First-principles data

| compound | symmetry | case | method | remark | result | observed |
|---|---|---|---|---|---|---|
| PtTiSSe3 | No. 6 | +0.75% (100) biaxial strain | r²SCAN+D3(BJ) | - | energy relative to the unstrained cell 1.140 meV/atom; mean in-plane stress, positive in tension 1.146 GPa | - |
| Ba2ZrPbO6 | Fm-3m | -1% uniaxial strain along [111] | DFT (r2SCAN) | - | energy relative to the unstrained cell 0.951 meV/atom; uniaxial stress, positive in tension -2.005 GPa | - |
| Cd3SbClI2 | No. 6 | - | hybrid DFT (HSE06) | - | lattice constant a 7.479 Å; lattice constant b 4.726 Å; lattice constant c 7.813 Å; density 4.502 g/cm³; mean distance to the nearest neighbour 2.743 Å; β of the conventional cell 92.07 ° | - |
| Hf4AlN4 | No. 87 | pressurized to 16 GPa | hybrid DFT (HSE06) | - | calculated band gap 0.00 eV | - |
| BaCsAs | No. 129 | - | DFT (r2SCAN) | - | density 4.168 g/cm³; mean distance to the nearest neighbour 3.379 Å; lattice constant a 5.732 Å; lattice constant c 8.371 Å; mean distance from the Ba site to its 4 nearest neighbours 3.288 Å | - |
| In4PAsSb2 | Amm2 | - | PET-MAD-S 1.6 (machine-learned potential) | - | elastic Debye temperature 216.5 K | - |
| β-gallium oxide | - | +1.5% (010) biaxial strain | DFT-PBEsol | - | lowest optical phonon at the zone centre (negative if imaginary) 105.3 cm⁻¹; mean electronic relative permittivity 4.234; long-wavelength refractive index (mean over directions) 2.058 | unstrained Ga2O3 (C2/m): electronic permittivity 3.61; unstrained Ga2O3 (β, C2/m): refractive index 1.95 (at 800 nm, approximate, anisotropy very small) |
| aluminum phosphide (AlP) | No. 136 | +1.5% (100) biaxial strain | GFN1-xTB (tight binding) | - | energy relative to the unstrained cell 3.107 meV/atom; mean in-plane stress, positive in tension 1.510 GPa | - |
| SnHf2 | No. 69 | - | DFT (r2SCAN) | - | density of states within about 0.4 eV of the Fermi level 0.543 states/eV per atom; highest zone-centre vibration of the computed cell 180.2 cm⁻¹ | - |
| BiBa2SbO2Te3 | No. 8 | - | r²SCAN+D3(BJ) | doubtful | mean electronic relative permittivity 11.08; long-wavelength refractive index (mean over directions) 3.328 | - |
| NaGeP | P3m1 | - | PET-OMat-S+D3(BJ) (machine-learned potential) | - | volume 21.1 Å³/atom | - |
| BaAl2Se2Te2 | Cccm | +2% uniaxial strain along [100], other dimensions held | DFT (r2SCAN) | - | lowest optical phonon at the zone centre (negative if imaginary) 28.37 cm⁻¹; mean electronic relative permittivity 5.236; long-wavelength refractive index (mean over directions) 2.288 | - |
| TaSi3CGe3 | Pmm2 | - | PET-MAD-S 1.6 (machine-learned potential) | - | lowest optical phonon at the zone centre (negative if imaginary) 77.30 cm⁻¹ | - |
| BSe | R-3m | -0.8% biaxial strain in the (0001) plane | r²SCAN+D3(BJ) | doubtful: the cell may not be fully relaxed | volume 15.9 Å³/atom | - |
| TaRb2Cl6 | No. 225 | - | r²SCAN+SOC | - | volume 28.4 Å³/atom | - |
| Pb2As2STe4 | No. 160 | - | rVV10 | - | lowest optical phonon at the zone centre (negative if imaginary) 18.93 cm⁻¹ | - |
| W3MoSe2Te6 | P3m1 | +1.2% uniaxial strain along [1-100] | DFT (r2SCAN) | - | calculated smallest direct gap 0.304 eV | - |
| Mg3Zn2O5 | R-3m | - | DFT (LDA) | - | hole mass (harmonic mean over directions) 1.104 m_e | - |
| Ga2In3As4Sb | No. 160 | pressurized to 1.5 GPa | DFT (r2SCAN) | - | volume 26.8 Å³/atom | - |
| ZB indium phosphide | - | under +2.4% shear between [110] and [001] | r²SCAN+D3(BJ) | - | calculated band gap 0.93 eV | unstrained InP (F-43m): band gap 1.35 eV (300 K) |
| AlTiO3 | No. 148 | - | SOGGA | - | volume 9.5 Å³/atom | - |
| PbCdPAs | No. 24 | - | PET-OMAD-S (machine-learned potential) | - | volume 27.9 Å³/atom | - |
| Ca2TeI2 | No. 166 | - | DFT (LDA) | - | hole mass (harmonic mean over directions) 0.537 m_e | - |
| Bi2TmO4Br | No. 123 | +1.5% (001) biaxial strain, out-of-plane dimension fixed | hybrid DFT (HSE06) | - | calculated band gap 0.00 eV | - |